Compound, Space group, experiment, Theory, Result
In6N3S2O, C2/m, -, r²SCAN, ρ 6.997 g cm⁻³; average nearest-neighbor distance 2.380 Å; a 6.110 Å; b 10.76 Å; unit cell dimension c 6.172 Å; β (conventional cell) 108.5 degrees
Au2Al, I4/mcm, -, PBEsol, "ρ 13.24 g cm⁻³; average nearest-neighbor distance 2.672 Å; a 5.501 Å; unit cell dimension c 6.978 Å; ⟨dNN⟩ (Al site, 8-fold coordination) 2.672 Å"
YbPdAg4, F-43m, -, r²SCAN, "ρ 10.37 g cm⁻³; average nearest-neighbor distance 2.871 Å; a 7.695 Å; ⟨dNN⟩ (Ag site, 6-fold coordination) 2.720 Å"
CdGeN2 (cadmium germanium nitride), R3m, -, r2SCAN+D3(BJ), "ρ 6.576 g cm⁻³; average nearest-neighbor distance 1.919 Å; a 3.281 Å; unit cell dimension c 17.32 Å; ⟨dNN⟩ (Cd site, 4-fold coordination) 2.194 Å"
Zr3C2Si, P6_3/mmc, -, r²SCAN, ρ 5.926 g cm⁻³; average nearest-neighbor distance 2.393 Å; a 3.345 Å; unit cell dimension c 18.84 Å; mean distance between the Zr site and its first-shell neighbors 2.334 Å
Mo (molybdenum), Fddd, Mo (Im-3m): density 10.22 g/cm³ (at STP), r²SCAN, "ρ 9.973 g cm⁻³; average nearest-neighbor distance 2.643 Å; a 2.643 Å; b 5.435 Å; unit cell dimension c 8.896 Å; ⟨dNN⟩ (Mo site, 10-fold coordination) 2.813 Å"
Zn7Se2S4Te, Cm, -, HSE06, ρ 4.696 g cm⁻³; average nearest-neighbor distance 2.392 Å; a 28.32 Å; b 3.968 Å; unit cell dimension c 5.593 Å; β (conventional cell) 101.4 degrees
NaScSeTe, R3m, -, r²SCAN, "ρ 4.413 g cm⁻³; average nearest-neighbor distance 2.860 Å; a 4.073 Å; unit cell dimension c 21.57 Å; ⟨dNN⟩ (Sc site, 6-fold coordination) 2.840 Å"